Formula & Symmetry & Case & Functional & Remark & Result \\
\hline
spinel zinc gallate & No. 227 & uniaxial [111] strain of -0.5% & LC-ωPBE & - & calculated minimum direct band gap 10.11 eV \\
InScB2N4 & No. 121 & same cell size and shape as InGaB2N4 & r2SCAN meta-GGA & - & avg. NN distance r_NN 1.738 Å; average nearest-neighbor distance at the 4-coordinate Sc site 2.000 Å \\
Ta2Co3Cu & No. 166 & sheared by +4.5% between the [0001] and [1-100] axes & r2SCAN meta-GGA & - & softest optical mode frequency at q = 0 (negative if unstable) -76.57 cm⁻¹ \\
CrAu3 & No. 221 & - & PET-OMat-S (machine-learned potential) & not the ground state & bulk modulus 118 GPa \\
LaAgMgCd4 & No. 123 & - & PET-OMAD-S (machine-learned potential) & without LO-TO splitting & highest phonon wavenumber at q = 0 (without LO–TO splitting) 183 cm⁻¹ \\
CdZn4Se4Te & No. 8 & same cell size and shape as MgZn4Se4Te & r2SCANh+SOC & - & calculated minimum direct band gap 1.881 eV \\
La3Cu & No. 123 & - & PET-OMat-S (machine-learned potential) & - & bulk modulus 31 GPa \\
scheelite lutetium niobate & No. 88 & +0.5% biaxial strain parallel to (001) & r2SCAN meta-GGA & - & length of lattice vector a 5.160 Å; lattice parameter c 10.78 Å; crystal density 7.678 g cm⁻³; avg. NN distance r_NN 1.948 Å; minimum distance from Lu to its nearest neighbors 2.299 Å; maximum first-shell bond length around lutetium 2.338 Å \\
ZnInAsSe & No. 160 & - & PET-OMat-S (machine-learned potential) & - & Voigt–Reuss–Hill shear modulus 24.24 GPa; Young's modulus (Voigt–Reuss–Hill average) 62.56 GPa; elastic constant C11 86.91 GPa; elastic constant C12 33.29 GPa; elastic constant C13 28.31 GPa; elastic constant C33 93.60 GPa \\
ZrTi2CuIn2 & No. 139 & - & DFT (PBEsol) & - & softest optical mode frequency at q = 0 (negative if unstable) 65.47 cm⁻¹ \\
Li2Hg2TeSe & No. 12 & - & optPBE-vdW & - & calculated minimum direct band gap 0.820 eV \\
Hf3ZrC4 & No. 221 & - & vdW-DF-cx & doubtful: it includes the strain energy of another functional's geometry & formation enthalpy -1.1 eV/atom \\